According to DD-r²SCAN, diffusion of the Fe_Ga-V_Ga complex in GaAs (path: the lowest for long-range travel, charge -3) (remark: the same calculation in r2SCAN missed its lab check) has a migration volume (positive if pressure raises the barrier) of -0.7 Å3, a minimum ∂E_m/∂ε_biax over orientations, (001) plane, tensile strain positive of -30 meV/%, a strain derivative of the migration barrier for biaxial strain in the (001) plane (tensile positive), maximum over orientations of 68 meV/%, a min. dE_m/dε over orientations (uniaxial stress ∥ [110], tensile ε > 0) of -37 meV/% and a maximum strain derivative of the migration barrier over orientations, uniaxial stress along [110] (tensile strain positive) of 47 meV/%.
At the r2SCAN meta-GGA level, Pt migration by the vacancy mechanism in Ag (Fm-3m) (path: the lowest for long-range travel, on Ag's site, paired with a vacancy of Ag) (remark: a rival form or path lies close; the same calculation in PBEsol missed its lab check) shows a migration volume (positive if pressure raises the barrier) of 3.5 Å3, a minimum ∂E_m/∂ε_biax over orientations, (111) plane, tensile strain positive of -31 meV/%, a strain derivative of the migration barrier for biaxial strain in the (111) plane (tensile positive), maximum over orientations of -17 meV/%, a min. dE_m/dε over orientations (uniaxial stress ∥ [100], tensile ε > 0) of -65 meV/% and a maximum strain derivative of the migration barrier over orientations, uniaxial stress along [100] (tensile strain positive) of 27 meV/%.